DFT results

Task: estimate the HSE06 on r2SCAN geometries result for a Ga atom (bonded to 4 O at 1.83 to 1.87 Å) in am-InGaZnO4 (non-defective cell, melt-quench realization 2) (remark: such values missed their lab check; a learned potential made the glass).
Answer: ⁷¹Ga quadrupole coupling C_Q (eQV_zz/h) -16.1 MHz